KTlHgCl4 [P21/m] was studied in r2SCAN+rVV10, where its average volume per atom equals 30 Å³/atom. SrAlNbO5 [C2/c] was studied in r²SCAN, where its theoretical smallest valence-to-conduction band separation at the same k-point equals 3.79 eV. Er2Mo2C3 [C2/m] was studied in r²SCAN, where its interband contribution to ε2 at 3 eV equals 8.8 and its interband contribution to ε2 at 5 eV equals 9.9. C8H8N8S2Zn [P-1] was studied in r2SCAN+rVV10 shifted to the HSE06 gap, where its long-wavelength refractive index equals 1.78, its high-frequency dielectric constant equals 3.15, its n(589 nm) equals 1.81, its long-wavelength Δn equals 0.164, its optical anisotropy Δn (589 nm) equals 0.186 and its Abbe's number equals 29.